First-principles data

With r2SCAN, we obtain for an H atom (neighbours Ga at 1.58 Å (which has 3 O), Ga at 1.77 Å (4 O); nearest O at 2.30 and 2.46 Å) at an O vacancy with two H 3.8 and 4.0 Å away (charge +1; as unbonded H and H on metal; the missing O was bonded to 3 Ga; the metals nearest to the vacant site are Ga at 1.7 Å, Ga at 2.1 Å, Ga at 2.5 Å, Ga at 3.0 Å and Ga at 3.4 Å) in Ga-Zn-O in the amorphous phase (Ga:Zn at. ratio 5:1) (remark: a learned potential made the glass; this form is never the stable one in HSE06) a s-orbital spin population in the atom's PAW sphere of 0.001 electrons. With LAK on r²SCAN geometries, we obtain for an H atom (neighbours In at 1.73 Å (which has 5 O), In at 2.03 Å (5 O), Ga at 2.16 Å (5 O); nearest O at 2.41 and 2.46 Å) at an O vacancy with one H 4.2 Å away (charge 0; as H on metal; the missing O was bonded to 2 In and 1 Ga; the metals nearest to the vacant site are Ga at 1.9 Å, Zn at 1.9 Å, Zn at 2.3 Å, In at 3.1 Å and Ga at 3.8 Å) in amorphous In-Ga-Zn oxide (In:Ga:Zn = 1:3:2) (remark: a learned potential made the glass; this form is never the stable one in HSE06) a s-orbital spin population in the atom's PAW sphere of 0.001 electrons. With HSE06 on r²SCAN geometries, we obtain for an In atom (neighbours O at 2.08, 2.11, 2.12, 2.18 and 2.21 Å; nearest metal Ga at 3.05 Å; 4.46 Å from the defect) at an O vacancy holding one H (charge 0; as H on metal; the missing O was bonded to 1 In, 1 Ga and 1 Zn; nearest metals Ga at 1.9 Å, Zn at 1.9 Å, In at 2.5 Å, Ga at 2.6 Å and In at 2.9 Å) in InGaZnO<sub>4</sub> (amorphous) (remark: a learned potential made the glass; it may ionize in a larger cell; this form is never the stable one in HSE06) a s-orbital spin population in the atom's PAW sphere of 0.003 electrons, a l = 1 projected spin population in the atom's PAW augmentation sphere of 0.002 electrons and a d-orbital spin population in the atom's PAW sphere of 0.001 electrons. With LAK on r²SCAN geometries, we obtain for an O atom (neighbours Ga at 1.82 Å (which has 3 O), Zn at 2.06 Å (5 O), In at 2.10 Å (5 O); 3.1 Å from the defect) at an O vacancy holding one H (charge 0; as H on metal; the missing O was bonded to 1 In, 2 Ga and 1 Zn; nearest metals Zn at 1.7 Å, Ga at 1.9 Å, Ga at 2.3 Å, In at 2.7 Å and Ga at 3.2 Å) in amorphous phase of In-Ga-Zn-O with 1:3:6 cation stoichiometry (remark: a learned potential made the glass; it may ionize in a larger cell; this form is never the stable one in HSE06) a s-orbital spin population in the atom's PAW sphere of 0.008 electrons and a l = 1 projected spin population in the atom's PAW augmentation sphere of 0.051 electrons. Calculations on an In atom (neighbours O at 2.09, 2.16, 2.16, 2.31 and 2.57 Å; nearest metal Ga at 3.18 Å; 2.05 Å from the defect) with the most spin in its sphere at an O vacancy with one H 3.6 Å away (charge 0; as H on metal; the missing O was bonded to 1 In, 1 Ga and 2 Zn; the metals nearest to the vacant site are In at 2.0 Å, In at 2.0 Å, Zn at 2.1 Å, Ga at 2.6 Å and Zn at 3.3 Å) in amorphous phase of In-Ga-Zn-O with 1:1:2 cation stoichiometry with LAK on r²SCAN geometries (remark: a learned potential made the glass; it may ionize in a larger cell; this form is never the stable one in HSE06) yield a s-orbital spin population in the atom's PAW sphere of 0.069 electrons, a l = 1 projected spin population in the atom's PAW augmentation sphere of 0.044 electrons and a d-orbital spin population in the atom's PAW sphere of 0.009 electrons. With r2SCAN, we obtain for an O atom (neighbours Ga at 1.86 Å (which has 4 O), Ga at 1.98 Å (5 O), Zn at 2.02 Å (3 O); 2.98 Å from the defect) at an O vacancy holding one H (charge 0; as H on metal; the missing O was bonded to 1 Ga and 3 Zn; nearest metals Ga at 2.0 Å, Zn at 2.0 Å, Zn at 2.3 Å, Zn at 2.4 Å and Ga at 3.6 Å) in amorphous Ga-Zn oxide (Ga:Zn = 1:2) (remark: a learned potential made the glass; this form is never the stable one in HSE06) a s-orbital spin population in the atom's PAW sphere of 0.006 electrons and a l = 1 projected spin population in the atom's PAW augmentation sphere of 0.051 electrons. Calculations on a Ga atom (neighbours O at 1.82, 1.82, 1.84 and 1.97 Å; nearest metal Zn at 3.06 Å; 5.07 Å from the defect) at an O vacancy holding one H (charge 0; as H on metal; the missing O was bonded to 2 Ga and 1 Zn; nearest metals Ga at 1.8 Å, Zn at 2.0 Å, Ga at 2.4 Å, Ga at 2.6 Å and Zn at 3.2 Å) in Ga-Zn-O in the amorphous phase (Ga:Zn at. ratio 2:1) with HSE06 on r²SCAN geometries (remark: a learned potential made the glass; it may ionize in a larger cell; this form is never the stable one in HSE06) yield a s-orbital spin population in the atom's PAW sphere of 0.005 electrons, a l = 1 projected spin population in the atom's PAW augmentation sphere of 0.004 electrons and a d-orbital spin population in the atom's PAW sphere of 0.001 electrons. Calculations on a Zn atom (neighbours O at 1.93, 1.95, 1.96 and 2.04 Å; nearest metal Zn at 2.82 Å; 4.26 Å from the defect) at an O vacancy (charge +1; the missing O was bonded to 4 Zn; nearest metals Zn at 1.8 Å, Zn at 2.1 Å, Zn at 3.1 Å, Zn at 3.2 Å and In at 3.4 Å) in amorphous phase of In-Ga-Zn-O with 1:1:4 cation stoichiometry with HSE06 on r²SCAN geometries (remark: a learned potential made the glass; it may ionize in a larger cell; this form is never the stable one in HSE06) yield a s-orbital spin population in the atom's PAW sphere of 0.002 electrons, a l = 1 projected spin population in the atom's PAW augmentation sphere of 0.001 electrons and a d-orbital spin population in the atom's PAW sphere of 0.001 electrons. With r2SCAN, we obtain for an O atom (neighbours Zn at 1.89 Å (which has 4 O), In at 2.20 Å (3 O), In at 2.21 Å (6 O), In at 2.25 Å (6 O); 3.64 Å from the defect) at an O vacancy holding one H (charge 0; as H on metal; the missing O was bonded to 2 In and 1 Zn; nearest metals Zn at 1.9 Å, In at 1.9 Å, In at 2.9 Å, In at 2.9 Å and Ga at 3.2 Å) in amorphous phase of In-Ga-Zn-O with 4:2:3 cation stoichiometry (remark: a learned potential made the glass; this form is never the stable one in HSE06) a s-orbital spin population in the atom's PAW sphere of 0.006 electrons and a l = 1 projected spin population in the atom's PAW augmentation sphere of 0.079 electrons. Calculations on an O atom (neighbours Ga at 1.92 Å (which has 5 O), In at 2.06 Å (4 O), Zn at 2.07 Å (4 O), Zn at 2.08 Å (4 O); 3.68 Å from the defect) at an O vacancy holding one H (charge 0; as H on metal; the missing O was bonded to 3 In and 1 Zn; nearest metals In at 2.0 Å, In at 2.1 Å, In at 2.4 Å, Zn at 2.5 Å and Zn at 3.5 Å) in amorphous phase of In-Ga-Zn-O with 2:1:1 cation stoichiometry with HSE06 on r²SCAN geometries (remark: a learned potential made the glass; it may ionize in a larger cell; this form is never the stable one in HSE06) yield a s-orbital spin population in the atom's PAW sphere of 0.006 electrons and a l = 1 projected spin population in the atom's PAW augmentation sphere of 0.049 electrons. Calculations on an In atom (neighbours O at 2.07, 2.18, 2.18, 2.20 and 2.32 Å; H at 2.00 Å; nearest metal In at 3.06 Å; 2.0 Å from the defect) at an O vacancy holding one H (charge 0; as H on metal; the missing O was bonded to 3 In; nearest metals In at 1.8 Å, In at 2.3 Å, In at 2.3 Å, Zn at 3.1 Å and In at 3.5 Å) in In-Zn-O in the amorphous phase (In:Zn at. ratio 2:1) with r2SCAN (remark: a learned potential made the glass; it may ionize in a larger cell; this form is never the stable one in HSE06) yield a s-orbital spin population in the atom's PAW sphere of 0.011 electrons, a l = 1 projected spin population in the atom's PAW augmentation sphere of 0.013 electrons and a d-orbital spin population in the atom's PAW sphere of 0.010 electrons. With LAK on r²SCAN geometries, we obtain for an O atom (neighbours Ga at 1.86 Å (which has 4 O), Ga at 1.92 Å (3 O), Ga at 1.93 Å (4 O); 2.87 Å from the defect) at an O vacancy holding one H (charge 0; as H on metal; the missing O was bonded to 1 In and 2 Ga; nearest metals Ga at 1.8 Å, Ga at 2.3 Å, Ga at 3.1 Å, In at 3.4 Å and Ga at 3.5 Å) in amorphous phase of In-Ga-Zn-O with 1:2:1 cation stoichiometry (remark: a learned potential made the glass; this form is never the stable one in HSE06) a s-orbital spin population in the atom's PAW sphere of 0.008 electrons and a l = 1 projected spin population in the atom's PAW augmentation sphere of 0.051 electrons. With HSE06 on r²SCAN geometries, we obtain for a Ga atom (neighbours O at 1.85, 1.87, 1.88 and 1.88 Å; nearest metal Ga at 2.81 Å; 3.2 Å from the defect) at an O vacancy holding one H (charge 0; as H on metal; the missing O was bonded to 3 Ga; nearest metals Ga at 1.9 Å, Ga at 2.2 Å, Ga at 2.3 Å, Ga at 3.0 Å and Ga at 3.5 Å) in Ga<sub>2</sub>O<sub>3</sub> (amorphous) (remark: a learned potential made the glass; this form is never the stable one in HSE06) a s-orbital spin population in the atom's PAW sphere of 0.001 electrons, a l = 1 projected spin population in the atom's PAW augmentation sphere of 0.004 electrons and a d-orbital spin population in the atom's PAW sphere of 0.001 electrons. Calculations on an In atom (neighbours O at 2.10, 2.17, 2.18 and 2.20 Å; H at 1.83 Å; nearest metal In at 3.25 Å; 1.83 Å from the defect) at an O vacancy holding one H (charge 0; as H on metal; the missing O was bonded to 3 In; nearest metals In at 2.0 Å, In at 2.3 Å, Zn at 2.8 Å, In at 2.8 Å and Zn at 3.2 Å) in In-Zn-O in the amorphous phase (In:Zn at. ratio 1:1) with LAK on r²SCAN geometries (remark: a learned potential made the glass; it may ionize in a larger cell; this form is never the stable one in HSE06) yield a s-orbital spin population in the atom's PAW sphere of -0.003 electrons, a l = 1 projected spin population in the atom's PAW augmentation sphere of -0.002 electrons and a d-orbital spin population in the atom's PAW sphere of 0.004 electrons. Calculations on an In atom (neighbours O at 2.06, 2.13, 2.14, 2.19, 2.26 and 2.53 Å; nearest metal Ga at 3.07 Å; 4.97 Å from the defect) at an O vacancy with one H 4.0 Å away (charge 0; as H on metal; the missing O was bonded to 2 In and 2 Ga; the metals nearest to the vacant site are In at 1.7 Å, Zn at 1.8 Å, Ga at 2.2 Å, Ga at 3.2 Å and Ga at 3.6 Å) in amorphous In-Ga-Zn oxide (In:Ga:Zn = 2:3:1) with r2SCAN (remark: a learned potential made the glass; it may ionize in a larger cell; this form is never the stable one in HSE06) yield a s-orbital spin population in the atom's PAW sphere of 0.004 electrons, a l = 1 projected spin population in the atom's PAW augmentation sphere of 0.001 electrons and a d-orbital spin population in the atom's PAW sphere of 0.000 electrons. With HSE06 on r²SCAN geometries, we obtain for an In atom (neighbours O at 2.09, 2.09, 2.10, 2.16 and 2.21 Å; nearest metal Zn at 3.09 Å; 4.26 Å from the defect) at an O vacancy with one H 3.0 Å away (charge 0; as H on metal; the missing O was bonded to 2 In, 1 Ga and 1 Zn; the metals nearest to the vacant site are In at 2.0 Å, In at 2.1 Å, In at 2.5 Å, Zn at 2.6 Å and Ga at 3.2 Å) in amorphous phase of In-Ga-Zn-O with 3:1:1 cation stoichiometry (remark: a learned potential made the glass; this form is never the stable one in HSE06) a s-orbital spin population in the atom's PAW sphere of 0.001 electrons, a l = 1 projected spin population in the atom's PAW augmentation sphere of 0.001 electrons and a d-orbital spin population in the atom's PAW sphere of 0.001 electrons. With r2SCAN, we obtain for an In atom (neighbours O at 2.03, 2.05, 2.15 and 2.21 Å; nearest metal Ga at 3.12 Å; 2.26 Å from the defect) at an O vacancy (charge +1; the missing O was bonded to 2 In and 1 Ga; nearest metals Ga at 1.7 Å, In at 2.3 Å, In at 2.4 Å, In at 3.1 Å and Ga at 3.5 Å) in amorphous In-Ga oxide (In:Ga = 3:1) (remark: a learned potential made the glass; this form is never the stable one in HSE06) a s-orbital spin population in the atom's PAW sphere of 0.002 electrons, a l = 1 projected spin population in the atom's PAW augmentation sphere of 0.003 electrons and a d-orbital spin population in the atom's PAW sphere of 0.008 electrons. Calculations on an In atom (neighbours O at 2.04, 2.13, 2.13, 2.16 and 2.24 Å; H at 2.14 Å; nearest metal In at 3.05 Å; 2.14 Å from the defect) at an O vacancy holding one H (charge 0; as H on metal; the missing O was bonded to 3 In and 1 Ga; nearest metals Ga at 1.7 Å, In at 2.2 Å, In at 2.7 Å, In at 2.8 Å and Ga at 3.5 Å) in In-Ga-O in the amorphous phase (In:Ga at. ratio 1:1) with HSE06 on r²SCAN geometries (remark: a learned potential made the glass; this form is never the stable one in HSE06) yield a s-orbital spin population in the atom's PAW sphere of 0.004 electrons, a l = 1 projected spin population in the atom's PAW augmentation sphere of 0.005 electrons and a d-orbital spin population in the atom's PAW sphere of 0.003 electrons. With HSE06 on r²SCAN geometries, we obtain for a Zn atom (neighbours O at 1.98, 1.99, 2.06 and 2.08 Å; nearest metal Zn at 2.82 Å; 4.18 Å from the defect) at an O vacancy with one H 3.8 Å away (charge 0; as H on metal; the missing O was bonded to 2 In and 1 Zn; the metals nearest to the vacant site are Zn at 1.6 Å, Ga at 1.8 Å, Zn at 2.2 Å, Zn at 3.1 Å and In at 3.1 Å) in amorphous In-Ga-Zn oxide (In:Ga:Zn = 2:1:2) (remark: a learned potential made the glass; this form is never the stable one in HSE06) a s-orbital spin population in the atom's PAW sphere of 0.005 electrons, a l = 1 projected spin population in the atom's PAW augmentation sphere of 0.003 electrons and a d-orbital spin population in the atom's PAW sphere of 0.001 electrons. With LAK on r²SCAN geometries, we obtain for a Zn atom (neighbours O at 1.92, 1.96 and 2.02 Å; nearest metal Zn at 2.76 Å; 4.76 Å from the defect) with the most spin in its sphere at an O vacancy holding one H (charge 0; as H on metal; the missing O was bonded to 4 Zn; nearest metals Zn at 1.8 Å, Zn at 1.9 Å, Zn at 2.1 Å, Zn at 2.4 Å and Zn at 3.6 Å) in Ga-Zn-O in the amorphous phase (Ga:Zn at. ratio 1:5) (remark: a learned potential made the glass; this form is never the stable one in HSE06) a s-orbital spin population in the atom's PAW sphere of 0.095 electrons, a l = 1 projected spin population in the atom's PAW augmentation sphere of 0.073 electrons and a d-orbital spin population in the atom's PAW sphere of -0.007 electrons. Calculations on a Zn atom (neighbours O at 1.83, 1.96 and 2.04 Å; nearest metal Ga at 2.67 Å; 1.85 Å from the defect) at an O vacancy (charge +1; the missing O was bonded to 2 In, 1 Ga and 1 Zn; nearest metals Zn at 1.9 Å, Ga at 2.0 Å, In at 2.5 Å, In at 2.7 Å and Ga at 3.2 Å) in amorphous phase of In-Ga-Zn-O with 4:1:1 cation stoichiometry with r2SCAN (remark: a learned potential made the glass; the structure isn't a minimum in HSE06; this form is never the stable one in HSE06) yield a s-orbital spin population in the atom's PAW sphere of 0.023 electrons, a l = 1 projected spin population in the atom's PAW augmentation sphere of 0.045 electrons and a d-orbital spin population in the atom's PAW sphere of 0.024 electrons. With r2SCAN, we obtain for a Ga atom (neighbours O at 1.87, 1.87 and 1.89 Å; nearest metal In at 2.95 Å; 1.66 Å from the defect) with the most spin in its sphere at an O vacancy holding one H (charge 0; as H on metal; the missing O was bonded to 1 In and 2 Ga; nearest metals Ga at 1.7 Å, In at 1.9 Å, Ga at 2.3 Å, Ga at 3.3 Å and In at 3.4 Å) in In-Ga-O in the amorphous phase (In:Ga at. ratio 1:5) (remark: a learned potential made the glass; this form is never the stable one in HSE06) a s-orbital spin population in the atom's PAW sphere of 0.149 electrons, a l = 1 projected spin population in the atom's PAW augmentation sphere of 0.109 electrons and a d-orbital spin population in the atom's PAW sphere of 0.008 electrons. Calculations on a Zn atom (neighbours O at 1.94, 1.96 and 2.04 Å; nearest metal Ga at 2.55 Å; 1.87 Å from the defect) at an O vacancy holding one H (charge 0; as H on metal; the missing O was bonded to 1 In, 1 Ga and 2 Zn; nearest metals Zn at 1.9 Å, Ga at 1.9 Å, Zn at 2.4 Å, In at 2.4 Å and Ga at 2.6 Å) in amorphous In-Ga-Zn oxide (In:Ga:Zn = 3:2:1) with r2SCAN (remark: a learned potential made the glass; this form is never the stable one in HSE06) yield a s-orbital spin population in the atom's PAW sphere of 0.042 electrons, a l = 1 projected spin population in the atom's PAW augmentation sphere of 0.055 electrons and a d-orbital spin population in the atom's PAW sphere of 0.025 electrons. Calculations on an In atom (neighbours O at 2.09, 2.12, 2.13, 2.26, 2.35 and 2.62 Å; nearest metal Ga at 3.10 Å; 5.3 Å from the defect) at an O vacancy (charge +1; the missing O was bonded to 1 In and 2 Ga; nearest metals Ga at 2.0 Å, In at 2.0 Å, Ga at 2.5 Å, Ga at 3.0 Å and Ga at 3.4 Å) in In-Ga-O in the amorphous phase (In:Ga at. ratio 1:2) with r2SCAN (remark: a learned potential made the glass; this form is never the stable one in HSE06) yield a s-orbital spin population in the atom's PAW sphere of 0.003 electrons, a l = 1 projected spin population in the atom's PAW augmentation sphere of 0.001 electrons and a d-orbital spin population in the atom's PAW sphere of 0.000 electrons.